bixbyite In2O3 (Ia-3), Zn on In's site next to interstitial H, charge +1, spin 1/2, on the In site with 6 O at a mean 2.19 Å, about C1 symmetry, nucleus: In with 6 O at 2.12 to 2.27 Å, 2.27 Å from the atom with the most spin | hybrid DFT (HSE06) | C_Q(¹¹⁵In) 190 MHz | η_Q 0.48 | atomic spin population (Voronoi partitioning) -0.005 electrons | s contribution to the site's PAW-sphere spin magnetisation -0.002 electrons | N_p↑ − N_p↓ in the atom's PAW sphere -0.005 electrons | d-orbital spin population in the atom's PAW sphere -0.001 electrons
InGaZnO₄ (No. 10), osmium replacing gallium, Ga and Zn ordered in rows, charge +3, spin 1, about Cs symmetry, nucleus: In with 6 O at 2.14 to 2.39 Å, 3.72 Å from the atom with the most spin | r2SCAN on HSE06 geometries | C_Q(¹¹⁵In) 227 MHz | atomic spin population (Voronoi partitioning) 0.004 electrons